First-principles data

formula & symmetry & method & D(E$_F$) [per eV per atom] \\
\hline
PtAuIn2 & P-3m1 & DFT-r2SCAN & 0.36 \\
orthorhombic MgFeGe$_2$ & Cmcm, orthorhombic & DFT-r2SCAN & 0.31 \\
VMnFeIr & F-43m & DFT-r2SCAN & 0.40 \\
monoclinic MnPd$_3$Sn & C2/c, monoclinic & DFT-r2SCAN & 0.35 \\
tetragonal YFePd$_6$ & P4/mmm, tetragonal & DFT-r2SCAN & 0.55 \\
orthorhombic CaPt$_5$Ga$_2$ & Immm, orthorhombic & DFT-r2SCAN & 0.30 \\
rhombohedral BaTi$_4$S$_8$ & R-3m, rhombohedral & DFT-r2SCAN & 0.46 \\
monoclinic La$_4$SnAsTe$_2$ & P2/m, monoclinic & r2SCAN+rVV10 & 0.31 \\
Ba2PdPt4Sb3 & P-4m2 & DFT-r2SCAN & 0.52 \\
Ni9Zn2Sb & P4/mmm & DFT-r2SCAN & 0.57 \\
tetragonal SrMgCuSn$_2$ & I-4m2, tetragonal & DFT-r2SCAN & 0.22 \\
orthorhombic SrNiIn$_3$ & Pnma, orthorhombic & DFT-r2SCAN & 0.38 \\
tetragonal YCoRu$_2$C & P4/mmm, tetragonal & DFT-r2SCAN & 0.40 \\
MgTaIr2 & Pmmm & DFT-r2SCAN & 0.46 \\
orthorhombic RbInTe & Cmcm, orthorhombic & r2SCAN+rVV10 & 0.025 \\
tetragonal MoCo$_2$Ru & P4/mmm, tetragonal & DFT-r2SCAN & 0.60 \\
cubic Mn (elemental manganese) & I-43m, cubic & DFT-r2SCAN & 0.92 \\
triclinic Zr$_{13}$S$_{24}$ & P-1, triclinic & DFT-r2SCAN & 0.34 \\
rhombohedral TiPd$_4$Al$_3$ & R-3m, rhombohedral & DFT-r2SCAN & 0.50 \\
YScNi2Al4 & Amm2 & DFT-r2SCAN & 0.41 \\
orthorhombic Ca$_3$Pd$_4$Al$_4$ & Immm, orthorhombic & DFT-r2SCAN & 0.39 \\
orthorhombic Nb$_3$V$_3$Pt$_2$ & Pmm2, orthorhombic & DFT-r2SCAN & 0.77 \\
tetragonal YRu$_2$Sb$_2$ & I4/mmm, tetragonal & DFT-r2SCAN & 0.44 \\
Zr3Co8Pt & R3m & DFT-r2SCAN & 0.79 \\